Calculated properties

compound  case  theory  remark  base-10 logarithm of the uptake rate on Mo(110) relative to SiO2 at 150 °C
clean Mo(110) surface versus an a-SiO2 surface with 4.1 OH groups per nm²  initial uptake of tricarbonyl(cycloheptatriene)molybdenum after the inhibitor aniline (100 Pa; a layer with a one-molecule gap in each cell wherever it stays), precursor at 10 Pa  transition-state theory on r²SCAN+rVV10 (no better than guessing on published processes)  this method missed its lab check on sticking probabilities; first steps on ideal surfaces, not a film's selectivity; one patch of a glass that a learned potential made; the slab has a lower form; this approach missed its lab check on selectivity; uptake on Mo(110) may be too high; uptake on SiO2 may be too low  6.4